Simulation summary

Task: estimate the rev-vdW-DF2 result for Sc(Me-amd)Cp2 adsorbed on Al/Sc-terminated Al3Sc(111) precovered with 10.3 Sc per nm² (2.03 nm² cell, Me-amd: N,N'-dimethylacetamidinate) (remark: the program warned about an electronic state; an adsorbate's ring lies on the surface, and has nearly left its metal; an adsorbed state may be short-lived; it may split as it lands).
Answer: longest Sc-C bond length within the adsorbate 2.79 Å, longest C-C bond length within the adsorbate 1.52 Å, longest C-H bond length within the adsorbate 1.24 Å and Sc-H bond length within the adsorbate 2.21 Å